Simulation summary

non-crystalline ZrF4, ligand transfer F* + Si(CH3)4 → CH3* + SiF(CH3)3, which hands CH3 to a top Zr atom (originally bonded to 6 F), 1.39 nm² surface cell | r2SCAN+rVV10 (remark: one site of one small amorphous model) | new C–Zr bond length in the product: 2.18 Å